Calculated properties

At the r2SCAN+D3(BJ) level, TiZr₂S₅Se in Cm shows a lattice parameter a of 13.27 angstrom, a b of 3.612 angstrom, a c-axis length of 8.559 angstrom, a mass per unit volume of 3.936 g/cm^3, a mean NN distance of 2.503 angstrom and a lattice parameter β (conventional cell) of 105.1 deg.